Simulation summary

Within r2SCAN+rVV10, Sm(0001)/YF$_{3}$(010) (remark: this method failed a lab check: work of separation) is found to have an ideal work of separation (W$_{sep}$) of 0.859 J m⁻².

P42/mnm NiF2(110) on P-4m2 HgCdTe2(100) [zincblende (110)] was studied in r2SCAN+rVV10, where its ideal work of separation (W$_{sep}$) equals 0.776 J m⁻², its shortest nearest-neighbour distance across the interface equals 2.32 angstrom and its interface dipole equals 1.16 eV.